First-principles data

Task: estimate the RPBE on rescaled r²SCAN geometries result for a free-standing (0001) nanofilm (thickness 1.11 nm) of molybdenum monophosphide (P-6m2, no. 187) (7 atomic layers, both faces P-terminated) (remark: not checked against measurements).
Answer: energy per atom relative to the bulk crystal at 0 K (excess atoms referenced to black phosphorus) 0.174 eV per atom and 0 K surface excess energy per nominal area with a black phosphorus reservoir for off-stoichiometric atoms 1.06 J m-2

Q: What does DFT-PBEsol give for a freestanding nanowire (growth direction [10-10], diameter 0.86 nm) of cobalt metal (P63/mmc, no. 194) (24 atoms per repeat) (remark: not checked against measurements)?
A: The excess energy with respect to bulk at 0 K is 0.934 eV per atom and the energy relative to bulk, normalised to the nominal surface area (T = 0 K) is 3.12 J m-2.

Q: What does RPBE on rescaled r²SCAN geometries give for a free-standing 0.65 nm diameter [0001] nanowire of NbSi2 (P6222) (15 atoms per repeat, as Nb5Si10) (remark: not checked against measurements; partly reconstructed from the ideal cut)?
A: The excess energy with respect to bulk at 0 K is 0.971 eV per atom and the energy relative to bulk, normalised to the nominal surface area (T = 0 K) is 1.70 J m-2.

Q: What does DFT (r2SCAN) give for a free-standing (111) nanofilm (thickness 1.09 nm) of ruthenium monosilicide (Pm-3m, no. 221) (13 atomic layers, both faces Si-terminated) (remark: not checked against measurements)?
A: The per-atom excess energy E_exc vs. bulk (0 K, extra atoms vs. diamond Si) is 0.218 eV per atom and the excess energy per unit nominal surface area at 0 K with diamond-structure silicon as the reference for surplus atoms is 1.54 J m-2.

Q: What does PBEsol on rescaled r²SCAN geometries give for a freestanding nanowire (growth direction [110], diameter 1 nm) of aluminium (Fm-3m, no. 225) (14 atoms per repeat) (remark: not checked against measurements)?
A: The excess energy with respect to bulk at 0 K is 0.462 eV per atom and the energy relative to bulk, normalised to the nominal surface area (T = 0 K) is 1.15 J m-2.

Task: estimate the RPBE on rescaled r²SCAN geometries result for a free-standing (100) nanofilm (thickness 1.16 nm) of iridium (Fm-3m, no. 225) (6 atomic layers) (remark: not checked against measurements).
Answer: excess energy with respect to bulk at 0 K 0.410 eV per atom and energy relative to bulk, normalised to the nominal surface area (T = 0 K) 2.61 J m-2

Task: estimate the DFT (r2SCAN) result for a freestanding nanowire (growth direction [110], diameter 0.47 nm) of nickel monoaluminide (Pm-3m, no. 221) (6 atoms per repeat, as Al3Ni3) (remark: not checked against measurements; magnetic here, unlike the bulk, perhaps spuriously).
Answer: excess energy with respect to bulk at 0 K 1.604 eV per atom and energy relative to bulk, normalised to the nominal surface area (T = 0 K) 2.58 J m-2

Q: What does DFT (r2SCAN) give for a free-standing (100) nanofilm (thickness 0.45 nm) of IrAl (Pm-3m, no. 221) (3 atomic layers, both faces Al-terminated) (remark: not checked against measurements)?
A: The E − E_bulk per atom (0 K, μ of excess atoms set to that of metallic Al) is 0.588 eV per atom and the E_excess/A_nominal at 0 K (surplus atoms vs. metallic Al) is 1.58 J m-2.

Q: What does PBEsol on rescaled r²SCAN geometries give for a freestanding nanowire (growth direction [100], diameter 1.26 nm) of tungsten silicide (I4/mmm, no. 139) (30 atoms per repeat, as W10Si20) (remark: not checked against measurements)?
A: The excess energy with respect to bulk at 0 K is 0.728 eV per atom and the energy relative to bulk, normalised to the nominal surface area (T = 0 K) is 2.75 J m-2.

Task: estimate the RPBE on rescaled r²SCAN geometries result for a free-standing 0.54 nm thick (010) film of PtSi (Pnma) (3 atomic layers) (remark: not checked against measurements).
Answer: excess energy with respect to bulk at 0 K 0.435 eV per atom and energy relative to bulk, normalised to the nominal surface area (T = 0 K) 1.22 J m-2

Q: What does RPBE on rescaled r²SCAN geometries give for a freestanding nanowire (growth direction [0001], diameter 1 nm) of osmium (P63/mmc, no. 194) (24 atoms per repeat) (remark: not checked against measurements)?
A: The excess energy with respect to bulk at 0 K is 1.307 eV per atom and the energy relative to bulk, normalised to the nominal surface area (T = 0 K) is 3.65 J m-2.

Q: What does DFT (r2SCAN) give for a free-standing (111) nanofilm (thickness 1.12 nm) of rhodium aluminide (Pm-3m, no. 221) (13 atomic layers, both faces Al-terminated) (remark: not checked against measurements)?
A: The E − E_bulk per atom (0 K, μ of excess atoms set to that of metallic Al) is 0.243 eV per atom and the E_excess/A_nominal at 0 K (surplus atoms vs. metallic Al) is 1.65 J m-2.

Task: estimate the PBEsol on rescaled r²SCAN geometries result for a free-standing 1.56 nm diameter [111] nanowire of RuAl (Pm-3m) (74 atoms per repeat, as Al37Ru37) (remark: not checked against measurements).
Answer: excess energy with respect to bulk at 0 K 0.577 eV per atom and energy relative to bulk, normalised to the nominal surface area (T = 0 K) 2.72 J m-2

Task: estimate the PBEsol on rescaled r²SCAN geometries result for a freestanding nanowire (growth direction [0001], diameter 0.48 nm) of vanadium disilicide (P6222, no. 180) (9 atoms per repeat, as V3Si6) (remark: not checked against measurements; partly reconstructed from the ideal cut).
Answer: excess energy with respect to bulk at 0 K 1.522 eV per atom and energy relative to bulk, normalised to the nominal surface area (T = 0 K) 2.33 J m-2

Task: estimate the RPBE on rescaled r²SCAN geometries result for a free-standing (010) nanofilm (thickness 0.9 nm) of titanium disilicide (Cmcm, no. 63) (6 atomic layers, both faces Si-terminated and cut 1.99 Å above the next Ti layer) (remark: not checked against measurements).
Answer: per-atom excess energy E_exc vs. bulk (0 K, extra atoms vs. diamond Si) 0.328 eV per atom and excess energy per unit nominal surface area at 0 K with diamond-structure silicon as the reference for surplus atoms 1.64 J m-2

Task: estimate the RPBE on rescaled r²SCAN geometries result for a freestanding nanowire (growth direction [111], diameter 0.98 nm) of cobalt monosilicide (P213, no. 198) (54 atoms per repeat, as Co27Si27) (remark: not checked against measurements; partly reconstructed from the ideal cut).
Answer: excess energy with respect to bulk at 0 K 0.599 eV per atom and energy relative to bulk, normalised to the nominal surface area (T = 0 K) 2.16 J m-2

Q: What does RPBE on rescaled r²SCAN geometries give for a freestanding nanowire (growth direction [100], diameter 1.52 nm) of niobium metal (Im-3m, no. 229) (33 atoms per repeat) (remark: not checked against measurements)?
A: The excess energy with respect to bulk at 0 K is 0.629 eV per atom and the energy relative to bulk, normalised to the nominal surface area (T = 0 K) is 2.07 J m-2.

Q: What does PBEsol on rescaled r²SCAN geometries give for a free-standing (110) nanofilm (thickness 1.84 nm) of copper dialuminide (I4/mcm, no. 140) (17 atomic layers, both faces Al-terminated and cut 1.35 Å above the next Al layer) (remark: not checked against measurements)?
A: The E − E_bulk per atom (0 K, μ of excess atoms set to that of metallic Al) is 0.117 eV per atom and the E_excess/A_nominal at 0 K (surplus atoms vs. metallic Al) is 1.20 J m-2.

Task: estimate the RPBE on rescaled r²SCAN geometries result for a free-standing (010) nanofilm (thickness 2.34 nm) of nickel monosilicide (Pnma, no. 62) (14 atomic layers) (remark: not checked against measurements).
Answer: excess energy with respect to bulk at 0 K 0.107 eV per atom and energy relative to bulk, normalised to the nominal surface area (T = 0 K) 1.64 J m-2

Task: estimate the DFT (r2SCAN) result for a freestanding nanowire (growth direction [10-10], diameter 0.57 nm) of tantalum mononitride (P-6m2, no. 187) (12 atoms per repeat, as Ta6N6) (remark: not checked against measurements; magnetic here, unlike the bulk, perhaps spuriously; not relaxed again in its lowest spin state).
Answer: excess energy with respect to bulk at 0 K 1.633 eV per atom and energy relative to bulk, normalised to the nominal surface area (T = 0 K) 3.45 J m-2

Q: What does RPBE on rescaled r²SCAN geometries give for a free-standing (001) nanofilm (thickness 0.63 nm) of iridium monosilicide (Pnma, no. 62) (8 atomic layers, both faces Si-terminated and cut 0.89 Å above the next Ir layer) (remark: not checked against measurements)?
A: The excess energy with respect to bulk at 0 K is 0.547 eV per atom and the energy relative to bulk, normalised to the nominal surface area (T = 0 K) is 1.90 J m-2.

Task: estimate the RPBE on rescaled r²SCAN geometries result for a freestanding nanowire (growth direction [111], diameter 0.99 nm) of gold (Fm-3m, no. 225) (31 atoms per repeat) (remark: not checked against measurements).
Answer: excess energy with respect to bulk at 0 K 0.324 eV per atom and energy relative to bulk, normalised to the nominal surface area (T = 0 K) 0.70 J m-2

Task: estimate the PBEsol on rescaled r²SCAN geometries result for a free-standing 0.49 nm diameter [0001] nanowire of Ru (P63/mmc) (6 atoms per repeat) (remark: not checked against measurements).
Answer: excess energy with respect to bulk at 0 K 2.421 eV per atom and energy relative to bulk, normalised to the nominal surface area (T = 0 K) 3.57 J m-2

Task: estimate the PBEsol on rescaled r²SCAN geometries result for a freestanding nanowire (growth direction [100], diameter 0.98 nm) of tantalum monophosphide (I41md, no. 109) (16 atoms per repeat, as Ta8P8) (remark: not checked against measurements).
Answer: excess energy with respect to bulk at 0 K 1.047 eV per atom and energy relative to bulk, normalised to the nominal surface area (T = 0 K) 2.65 J m-2